Calculated properties

Crystal & Space group & Case & Theory & Remark & Highest phonon wavenumber at q = 0 (without LO–TO splitting) [cm-1] \\
\hline
Pb3SnSe4 & R-3m & -3% biaxial strain in the (0001) plane, other dimensions held & DFT-PBEsol & without LO-TO splitting & 170 \\
ScAl3N4 & Amm2 & +2% biaxial strain in the (010) plane & DFT-PBEsol & without LO-TO splitting & 702 \\